Calculated properties

We ran HSE06 on a calcium dopant on a zirconium site in monoclinic zirconia (in its lowest form at each charge) (remark: a doubtful state; not checked against measurements) and found that its defect level E(0/-2) − Ev, hydrostatic strain with ΔV/V₀ = -1.5% is 1.316 eV, its defect level E(0/-2) − Ev, hydrostatic strain with ΔV/V₀ = +1.5% is 1.261 eV, its Fermi level above EV at which the stable charge state changes between 0 and -2, with -2% biaxial strain in the (001) plane is 1.399 eV, its Fermi level above EV at which the stable charge state changes between 0 and -2, with +2% biaxial strain in the (001) plane is 1.226 eV, its Fermi level above EV at which the stable charge state changes between 0 and -2, at -1% strain under uniaxial stress along [100] is 1.324 eV and its Fermi level above EV at which the stable charge state changes between 0 and -2, at +1% strain under uniaxial stress along [100] is 1.248 eV.